According to HSE06 + spin-orbit coupling, the junction between Al0.25Ga0.75P and Al0.75Ga0.25P, (001) orientation, at the in-plane lattice constant of Al0.6875Ga0.3125P has an electron barrier from the first layer into the second of -0.286 eV, a hole barrier from the first layer into the second of 0.311 eV, a computed first layer's gap of 2.217 eV and a computed second layer's gap of 2.241 eV.
At the HSE06 + spin-orbit coupling level, Al0.6875Ga0.3125N/Al0.9375Ga0.0625N on GaN(0001) shows an electron barrier from the first layer into the second of 0.404 eV, a computed first layer's gap of 4.447 eV and a computed second layer's gap of 4.930 eV.